Calculated properties

crystal & system & method & remark & initial-state O 1s binding-energy shift (relative to its element's mean in the defect-free film) [eV] & initial-state O 1s binding-energy shift (relative to the same atom without the defect) [eV] \\
\hline
amorphous InGaZnO4 of low density (4.75 g/cm³) & O atom (bonded to 1 In, 1 Ga and 1 Zn; 2.70 Å from the defect) (the higher in shift of 2 such) at an O vacancy holding one H (charge -1; as H on metal; the missing O was bonded to 1 In and 2 Ga; nearest metals Ga at 1.6 Å, Ga at 1.8 Å, In at 2.3 Å, Zn at 3.2 Å and Zn at 3.2 Å) & DFT-r2SCAN & not checked against measurements; a learned potential made the glass; metals trap two of the electrons, and in HSE06 such forms are almost never as stable as charge +1; without the cell's charged background, about 0.2 eV higher per unit of positive charge; with the core hole its sign may differ & 0.11 & -0.10 \\